DFT results

With HSE06, we obtain for ZrLi2GeN2O2 (space group Pmm2, no. 25) (remark: doubtful: it includes the strain energy of another functional's geometry) an energy of mixing from LiGeNO and LiZrNO in the Pmmn structure of 124.0 meV/atom.